DFT results

SnS2, sheet, two layers, turned 180°, S over Sn
functional: r2SCAN+rVV10
theoretical Eg (direct): 1.960 eV

Ni4Co [I4/m, tetragonal]
functional: WC
mean density of states in a window of roughly ±0.4 eV centred on EF: 1.321 states/eV per atom
spin polarisation near the Fermi level: -64.14 %
largest single-site spin moment (m_max): 1.735 μ_B